Computed values

Au3In2 in P-3m1, (10-11) surface, ending in Au over AuIn2
functional: DFT-r2SCAN
E_vac − E_F: 4.5 eV